DFT results

HSE run on PtSrO3 [No. 194] finished: crystallographic density D_x = 7.820 g/cc, mean NN distance = 2.153 Å, lattice constant a = 5.438 Å, c lattice constant = 5.484 Å, average distance from the Pt site to its 6 nearest neighbors = 2.011 Å
HLE17 run on spinel Mg2GeO4, pressure: 10 GPa (remark: doubtful) finished: directional harmonic mean hole mass ⟨1/m_h*⟩⁻¹ = 1.118 m_0